Simulation summary

FrLuF4 in C2/c by DFT (r2SCAN) => n-type DOS effective mass 0.50 m0, N$_{C}$ (300 K) 8.9e+18 cm⁻³, energy separation between the two lowest conduction bands 1.59 eV, effective mass of holes 21 m0, m$_{h}$* (DOS) 22 m0, N$_{V}$ (300 K) 2.5e+21 cm⁻³
RbNa2TlI4 in P2/m by r2SCAN+rVV10 => n-type DOS effective mass 1.1 m0, N$_{C}$ (300 K) 2.9e+19 cm⁻³, energy separation between the two lowest conduction bands 0.43 eV, effective mass of holes 1.3 m0, m$_{h}$* (DOS) 2.9 m0, N$_{V}$ (300 K) 1.3e+20 cm⁻³
orthorhombic RbLiLa$_{2}$S$_{4}$ in Cmcm, no. 63 by r2SCAN+rVV10 => n-type DOS effective mass 0.91 m0, N$_{C}$ (300 K) 2.2e+19 cm⁻³, energy separation between the two lowest conduction bands 0.00 eV, effective mass of holes 1.8 m0, m$_{h}$* (DOS) 3.5 m0, N$_{V}$ (300 K) 1.6e+20 cm⁻³
triclinic C$_{26}$H$_{40}$FeN$_{2}$O$_{2}$ in P$\bar{1}$, no. 2 by r2SCAN+rVV10 => n-type DOS effective mass 7.7 m0, N$_{C}$ (300 K) 5.4e+20 cm⁻³, energy separation between the two lowest conduction bands 0.03 eV, m$_{h}$* (DOS) 26 m0, N$_{V}$ (300 K) 3.4e+21 cm⁻³, energy spacing of the two uppermost valence bands 0.07 eV
orthorhombic C$_{7}$H$_{7}$BrOS in P2$_{1}$2$_{1}$2$_{1}$, no. 19 by r2SCAN+rVV10 => n-type DOS effective mass 4.6 m0, N$_{C}$ (300 K) 2.5e+20 cm⁻³, energy separation between the two lowest conduction bands 0.00 eV, effective mass of holes 11 m0, m$_{h}$* (DOS) 14 m0, N$_{V}$ (300 K) 1.3e+21 cm⁻³
monoclinic Ba$_{2}$Co(OH)$_{6}$ in P2$_{1}$/c, no. 14 by r2SCAN+U => n-type DOS effective mass 15 m0, N$_{C}$ (300 K) 1.5e+21 cm⁻³, separation between the lowest conduction band and the next one of the same spin 0.21 eV, effective mass of holes 12 m0, m$_{h}$* (DOS) 12 m0, N$_{V}$ (300 K) 1e+21 cm⁻³
triclinic Na$_{2}$TlVCl$_{6}$ in P1, no. 1 by r2SCAN+U+rVV10 => n-type DOS effective mass 4.3 m0, N$_{C}$ (300 K) 2.2e+20 cm⁻³, separation between the lowest conduction band and the next one of the same spin 1.34 eV, energy of the opposite-spin conduction band minimum above the CBM 1.20 eV, effective mass of holes 3.0 m0, m$_{h}$* (DOS) 2.4 m0
triclinic C$_{19}$H$_{24}$Cl$_{2}$N$_{2}$O$_{9}$ in P1, no. 1 by r2SCAN+rVV10 => n-type DOS effective mass 8.1 m0, N$_{C}$ (300 K) 5.8e+20 cm⁻³, energy separation between the two lowest conduction bands 1.38 eV, effective mass of holes 11 m0, m$_{h}$* (DOS) 8.1 m0, N$_{V}$ (300 K) 5.8e+20 cm⁻³
rhombohedral BaCa$_{6}$V$_{4}$O$_{17}$ in R$\bar{3}$m, no. 166 by DFT (r2SCAN) => n-type DOS effective mass 31 m0, N$_{C}$ (300 K) 4.2e+21 cm⁻³, energy separation between the two lowest conduction bands 0.00 eV, m$_{h}$* (DOS) 24 m0, N$_{V}$ (300 K) 2.9e+21 cm⁻³, energy spacing of the two uppermost valence bands 0.00 eV
rhombohedral Tl$_{6}$CdF$_{8}$ in R$\bar{3}$, no. 148 by DFT (r2SCAN) => n-type DOS effective mass 3.7 m0, N$_{C}$ (300 K) 1.8e+20 cm⁻³, energy separation between the two lowest conduction bands 0.15 eV, effective mass of holes 2.0 m0, m$_{h}$* (DOS) 7.6 m0, N$_{V}$ (300 K) 5.2e+20 cm⁻³
tetragonal copper aluminium diselenide in P4$_{2}$/m, no. 84 by r2SCAN+rVV10 => n-type DOS effective mass 1.5 m0, N$_{C}$ (300 K) 4.4e+19 cm⁻³, energy separation between the two lowest conduction bands 0.00 eV, effective mass of holes 1.0 m0, m$_{h}$* (DOS) 1.7 m0, N$_{V}$ (300 K) 5.6e+19 cm⁻³
trigonal Rb$_{3}$AgCr$_{2}$O$_{8}$ in P$\bar{3}$m1, no. 164 by DFT (r2SCAN) => n-type DOS effective mass 17 m0, N$_{C}$ (300 K) 1.7e+21 cm⁻³, energy separation between the two lowest conduction bands 0.02 eV, effective mass of holes 20 m0, m$_{h}$* (DOS) 23 m0, N$_{V}$ (300 K) 2.8e+21 cm⁻³
tetragonal Rb$_{2}$NaCmF$_{6}$ in I4/m, no. 87 by DFT (r2SCAN) => n-type DOS effective mass 19 m0, N$_{C}$ (300 K) 2.1e+21 cm⁻³, separation between the lowest conduction band and the next one of the same spin 0.15 eV, energy of the opposite-spin conduction band minimum above the CBM 0.02 eV, m$_{h}$* (DOS) 36 m0, N$_{V}$ (300 K) 5.5e+21 cm⁻³
monoclinic LiN$_{2}$HO$_{6}$ in C2/c, no. 15 by DFT (r2SCAN) => n-type DOS effective mass 6.8 m0, N$_{C}$ (300 K) 4.5e+20 cm⁻³, energy separation between the two lowest conduction bands 0.14 eV, effective mass of holes 5.9 m0, m$_{h}$* (DOS) 7.0 m0, N$_{V}$ (300 K) 4.6e+20 cm⁻³
triclinic ZnVO$_{3}$ in P$\bar{1}$, no. 2 by r2SCAN+U => n-type DOS effective mass 9.2 m0, N$_{C}$ (300 K) 7e+20 cm⁻³, separation between the lowest conduction band and the next one of the same spin 0.14 eV, energy of the opposite-spin conduction band minimum above the CBM 0.62 eV, effective mass of holes 6.6 m0, m$_{h}$* (DOS) 5.9 m0
NaCaBeCl5 in C2/c by r2SCAN+rVV10 => n-type DOS effective mass 0.47 m0, N$_{C}$ (300 K) 8e+18 cm⁻³, energy separation between the two lowest conduction bands 0.25 eV, effective mass of holes 3.7 m0, m$_{h}$* (DOS) 3.6 m0, N$_{V}$ (300 K) 1.7e+20 cm⁻³
rhombohedral potassium hexanitroruthenate(II) in R$\bar{3}$, no. 148 by DFT (r2SCAN) => n-type DOS effective mass 14 m0, N$_{C}$ (300 K) 1.3e+21 cm⁻³, energy separation between the two lowest conduction bands 0.00 eV, m$_{h}$* (DOS) 31 m0, N$_{V}$ (300 K) 4.3e+21 cm⁻³, energy spacing of the two uppermost valence bands 0.00 eV
monoclinic KCeP$_{4}$O$_{12}$ in P2$_{1}$/c, no. 14 by r2SCAN+U => n-type DOS effective mass 27 m0, N$_{C}$ (300 K) 3.5e+21 cm⁻³, separation between the lowest conduction band and the next one of the same spin 0.00 eV, energy of the opposite-spin conduction band minimum above the CBM 0.89 eV, m$_{h}$* (DOS) 24 m0, N$_{V}$ (300 K) 2.9e+21 cm⁻³
monoclinic CsCd$_{3}$Br$_{7}$ in C2/m, no. 12 by r2SCAN+rVV10 => n-type DOS effective mass 0.33 m0, N$_{C}$ (300 K) 4.8e+18 cm⁻³, energy separation between the two lowest conduction bands 1.84 eV, effective mass of holes 1.4 m0, m$_{h}$* (DOS) 2.2 m0, N$_{V}$ (300 K) 8.2e+19 cm⁻³
monoclinic KBa$_{2}$V$_{2}$F$_{11}$ in C2/m, no. 12 by r2SCAN+U => n-type DOS effective mass 15 m0, N$_{C}$ (300 K) 1.5e+21 cm⁻³, separation between the lowest conduction band and the next one of the same spin 1.23 eV, m$_{h}$* (DOS) 50 m0, N$_{V}$ (300 K) 8.9e+21 cm⁻³, energy offset ΔE to the next same-spin valence band 0.00 eV
monoclinic NaHBrCl in Cm, no. 8 by r2SCAN+rVV10 => n-type DOS effective mass 0.39 m0, N$_{C}$ (300 K) 6.2e+18 cm⁻³, energy separation between the two lowest conduction bands 1.48 eV, effective mass of holes 2.7 m0, m$_{h}$* (DOS) 3.4 m0, N$_{V}$ (300 K) 1.6e+20 cm⁻³
trigonal Tl$_{3}$HgCd$_{2}$F$_{9}$ in P$\bar{3}$m1, no. 164 by DFT (r2SCAN) => n-type DOS effective mass 2.3 m0, N$_{C}$ (300 K) 8.8e+19 cm⁻³, energy separation between the two lowest conduction bands 0.78 eV, effective mass of holes 1.1 m0, m$_{h}$* (DOS) 7.0 m0, N$_{V}$ (300 K) 4.6e+20 cm⁻³
monoclinic Ra$_{2}$CmF$_{8}$ in C2/m, no. 12 by DFT (r2SCAN) => n-type DOS effective mass 4.6 m0, N$_{C}$ (300 K) 2.5e+20 cm⁻³, energy of the opposite-spin conduction band minimum above the CBM 2.92 eV, effective mass of holes 8.9 m0, m$_{h}$* (DOS) 6.4 m0, N$_{V}$ (300 K) 4e+20 cm⁻³
TlNdP2S7 in P21/c by r2SCAN+rVV10 => n-type DOS effective mass 3.2 m0, N$_{C}$ (300 K) 1.4e+20 cm⁻³, energy separation between the two lowest conduction bands 0.00 eV, effective mass of holes 1.5 m0, m$_{h}$* (DOS) 2.0 m0, N$_{V}$ (300 K) 7e+19 cm⁻³
Tl2WOCl5 in I4mm by r2SCAN+U+rVV10 => n-type DOS effective mass 3.9 m0, N$_{C}$ (300 K) 1.9e+20 cm⁻³, separation between the lowest conduction band and the next one of the same spin 0.00 eV, effective mass of holes 2.2 m0, m$_{h}$* (DOS) 2.3 m0, N$_{V}$ (300 K) 8.7e+19 cm⁻³
rhombohedral RbSn$_{2}$(PO$_{4}$)$_{3}$ in R$\bar{3}$, no. 148 by DFT (r2SCAN) => n-type DOS effective mass 0.52 m0, N$_{C}$ (300 K) 9.5e+18 cm⁻³, energy separation between the two lowest conduction bands 0.74 eV, effective mass of holes 19 m0, m$_{h}$* (DOS) 23 m0, N$_{V}$ (300 K) 2.7e+21 cm⁻³
monoclinic C$_{16}$H$_{14}$BrNO$_{4}$ in P2$_{1}$, no. 4 by r2SCAN+rVV10 => n-type DOS effective mass 12 m0, N$_{C}$ (300 K) 1.1e+21 cm⁻³, energy separation between the two lowest conduction bands 0.00 eV, effective mass of holes 9.3 m0, m$_{h}$* (DOS) 13 m0, N$_{V}$ (300 K) 1.1e+21 cm⁻³
rhombohedral CoMoF$_{6}$ in R$\bar{3}$, no. 148 by r2SCAN+U => n-type DOS effective mass 4.2 m0, N$_{C}$ (300 K) 2.2e+20 cm⁻³, separation between the lowest conduction band and the next one of the same spin 1.85 eV, energy of the opposite-spin conduction band minimum above the CBM 1.26 eV, effective mass of holes 4.5 m0, m$_{h}$* (DOS) 4.8 m0
NZP-type calcium titanium phosphate by DFT (r2SCAN) => n-type DOS effective mass 28 m0, N$_{C}$ (300 K) 3.7e+21 cm⁻³, energy separation between the two lowest conduction bands 0.00 eV, effective mass of holes 17 m0, m$_{h}$* (DOS) 22 m0, N$_{V}$ (300 K) 2.7e+21 cm⁻³
monoclinic KMoO(P$_{2}$O$_{7}$) in P2$_{1}$/c, no. 14 by r2SCAN+U => n-type DOS effective mass 14 m0, N$_{C}$ (300 K) 1.3e+21 cm⁻³, separation between the lowest conduction band and the next one of the same spin 0.00 eV, effective mass of holes 7.2 m0, m$_{h}$* (DOS) 12 m0, N$_{V}$ (300 K) 1e+21 cm⁻³
K2Cu2ThS4 in C2/m by DFT (r2SCAN) => n-type DOS effective mass 1.7 m0, N$_{C}$ (300 K) 5.6e+19 cm⁻³, energy separation between the two lowest conduction bands 0.89 eV, effective mass of holes 1.3 m0, m$_{h}$* (DOS) 3.2 m0, N$_{V}$ (300 K) 1.5e+20 cm⁻³
monoclinic Sr$_{2}$GeS$_{8}$O$_{28}$ in P2$_{1}$/c, no. 14 by DFT (r2SCAN) => n-type DOS effective mass 4.8 m0, N$_{C}$ (300 K) 2.6e+20 cm⁻³, energy separation between the two lowest conduction bands 0.00 eV, effective mass of holes 13 m0, m$_{h}$* (DOS) 13 m0, N$_{V}$ (300 K) 1.1e+21 cm⁻³